{"formula": "Pt5Sr", "sg": "P6/mmm", "case": "under biaxial strain of -1.2% in the (10-10) plane", "xc": "TASK", "density of states within about 0.2 eV of the Fermi level [states/eV per atom]": 0.518}
{"formula": "GaMgIr2", "sg": "Fm-3m", "xc": "DFT-HSE06", "density of states within about 0.2 eV of the Fermi level [states/eV per atom]": 0.193, "mean Fermi velocity [10⁵ m/s]": 12.73}
{"formula": "GaAgZr4", "sg": "I422", "xc": "DFT-PBEsol", "density of states within about 0.2 eV of the Fermi level [states/eV per atom]": 1.093, "shear modulus (Hill average) [GPa]": 33.51, "Young's modulus (Hill average) [GPa]": 91.69, "elastic constant C11 [GPa]": 161.3, "elastic constant C12 [GPa]": 86.40, "elastic constant C13 [GPa]": 96.23}
{"formula": "In5Ga", "sg": "C2/m", "xc": "DFT-HSE06", "density of states within about 0.2 eV of the Fermi level [states/eV per atom]": 0.360}
{"formula": "platinum ditelluride", "sg": "Pnnm", "xc": "WC", "density of states within about 0.2 eV of the Fermi level [states/eV per atom]": 0.662}
{"formula": "C54 titanium disilicide", "sg": "Fddd", "case": "biaxially strained by +2% in the (010) plane, cell otherwise fixed", "xc": "HISS", "density of states within about 0.2 eV of the Fermi level [states/eV per atom]": 0.279}
{"formula": "W2V2CN3", "sg": "Pmm2", "xc": "DFT-r2SCAN", "density of states within about 0.2 eV of the Fermi level [states/eV per atom]": 0.286}
{"formula": "RhIrLa", "sg": "Imma", "xc": "BLYP", "density of states within about 0.2 eV of the Fermi level [states/eV per atom]": 0.532}
{"formula": "AuAg3", "sg": "I4/mmm", "xc": "DFT-r2SCAN", "density of states within about 0.2 eV of the Fermi level [states/eV per atom]": 0.261, "mean Fermi velocity [10⁵ m/s]": 13.29, "Drude plasma energy (mean over directions) [eV]": 8.414, "Drude plasma energy (in the basal plane) [eV]": 8.319, "Drude plasma energy (along c) [eV]": 8.601, "resistivity times mean free path, ρλ (mean over directions) [10⁻¹⁶ Ω m²]": 9.637}
{"formula": "AgPtW", "sg": "P4/nmm", "xc": "DFT-r2SCAN", "density of states within about 0.2 eV of the Fermi level [states/eV per atom]": 0.407}
{"formula": "Nb4AsP3", "sg": "C2", "case": "+1.5% biaxial strain in the (001) plane", "xc": "DFT-HSE06", "density of states within about 0.2 eV of the Fermi level [states/eV per atom]": 0.085, "energy relative to the unstrained cell [meV/atom]": 9.909, "mean in-plane stress, positive in tension [GPa]": 6.380}
{"formula": "RuSi", "sg": "Pnma", "xc": "DFT-HSE06", "density of states within about 0.2 eV of the Fermi level [states/eV per atom]": 0.407}
{"formula": "Ni2Y2Te", "sg": "P-6m2", "case": "biaxially strained by +2% in the (0001) plane, cell otherwise fixed", "xc": "AM05", "density of states within about 0.2 eV of the Fermi level [states/eV per atom]": 1.196}
{"formula": "PbSi4C", "sg": "Imm2", "case": "uniaxial strain ∥ [010]: -1.2%", "xc": "optB88-vdW", "density of states within about 0.2 eV of the Fermi level [states/eV per atom]": 0.273, "energy relative to the unstrained cell [meV/atom]": 1.154, "uniaxial stress, positive in tension [GPa]": -1.546}
{"formula": "V2Ta2CN3", "sg": "P3m1", "xc": "DFT-PBEsol", "density of states within about 0.2 eV of the Fermi level [states/eV per atom]": 0.423, "shear modulus (Hill average) [GPa]": 224.6, "Young's modulus (Hill average) [GPa]": 551.0, "elastic constant C11 [GPa]": 610.8, "elastic constant C12 [GPa]": 201.6, "elastic constant C13 [GPa]": 141.2}
{"formula": "AuPtRuV", "sg": "Pmmm", "case": "under biaxial strain of +3% in the (100) plane", "xc": "DFT-r2SCAN", "remark": "doubtful", "density of states within about 0.2 eV of the Fermi level [states/eV per atom]": 0.736, "mean Fermi velocity [10⁵ m/s]": 3.147, "spin polarisation near the Fermi level [%]": 77.37, "largest spin moment on one atom [μB]": 1.708, "energy relative to the unstrained cell [meV/atom]": 20.17, "mean in-plane stress, positive in tension [GPa]": 6.698}
{"formula": "AlIn3Sb2As2", "sg": "R3m", "case": "under biaxial strain of +2.4% in the (0001) plane", "xc": "DFT-PBEsol", "density of states within about 0.2 eV of the Fermi level [states/eV per atom]": 0.043, "energy relative to the unstrained cell [meV/atom]": 10.33, "mean in-plane stress, positive in tension [GPa]": 2.232}
{"formula": "Ir4ZrMg3", "sg": "P4/mmm", "case": "constrained to the Mg3TaIr4 lattice", "xc": "BEEF-vdW", "density of states within about 0.2 eV of the Fermi level [states/eV per atom]": 0.350}
{"formula": "TaZnF6", "sg": "P312", "xc": "r2SCAN+rVV10", "remark": "doubtful: a missing or small moment may come from starting with too little spin, or none", "density of states within about 0.2 eV of the Fermi level [states/eV per atom]": 1.304}
{"formula": "YNiAuZn", "sg": "R3m", "case": "on the lattice of YNiCuZn", "xc": "DFT (LDA)", "density of states within about 0.2 eV of the Fermi level [states/eV per atom]": 0.526, "mean Fermi velocity [10⁵ m/s]": 5.392}
{"formula": "NbW2", "sg": "Cmcm", "xc": "DFT-r2SCAN", "density of states within about 0.2 eV of the Fermi level [states/eV per atom]": 0.403}
{"formula": "Ag3Pt", "sg": "Pm-3m", "case": "biaxially strained by +2% in the (111) plane, cell otherwise fixed", "xc": "mBEEF", "density of states within about 0.2 eV of the Fermi level [states/eV per atom]": 0.294, "mean Fermi velocity [10⁵ m/s]": 9.506, "energy relative to the unstrained cell [meV/atom]": 11.05, "mean in-plane stress, positive in tension [GPa]": 5.038}
{"formula": "In2B2AsSb3", "sg": "Pmm2", "xc": "r2SCAN+D3(BJ)-ATM", "density of states within about 0.2 eV of the Fermi level [states/eV per atom]": 0.127}
{"formula": "Al3AgTi2", "sg": "Cmmm", "xc": "vdW-DF3-opt1", "density of states within about 0.2 eV of the Fermi level [states/eV per atom]": 0.528}